{"compound": "Fe₈Ni", "space_group": "No. 148", "method": "r²SCAN", "volume [Å³ per atom]": 11.6}
{"compound": "Gd₁₁Al₂₀SbO₄₈", "space_group": "No. 22", "method": "r²SCAN", "computed band gap [eV]": 3.56}
{"compound": "Li₃LuCl₆", "space_group": "No. 5", "method": "HSE06", "computed band gap [eV]": 6.84}
{"compound": "Cu₃Mn₃Te₈", "space_group": "No. 166", "method": "r²SCAN", "energy of the cheapest swap of two unlike atoms [eV]": 0.11}